[HSE06 hybrid DFT] Rb3CrH6 [Fm-3m], (110) surface, 12.3 Å film: largest atomic spin magnetic moment = 2.426 μ_B